B(CH3)3 + SiHCl → CH3B(CH3)SiHClCH3 (insertion, gas phase); ωB97X-D3(BJ); bond length r(B–C) (reactant 1, reacting bond) 1.58 Å; Mayer bond order of the reacting B-C bond in the first reactant 1.19; Hirshfeld atomic charge on boron in reactant 1 0.20 e
bare Ti(0001), ordered monolayer of the amine C10H6F17N (R-NH2 → RNH2*, R = 1H,1H,2H,2H-perfluorodecyl), 2.25 molecules per nm², 1 per cell; r2SCAN+rVV10 on rev-vdW-DF2 geometries (remark: this kind of calculation missed its lab check; r2SCAN+rVV10's magnetism here may be an artefact; such changes were mostly too negative; without spin, though the layer may be magnetic); work function shift relative to the uncoated surface -1.20 eV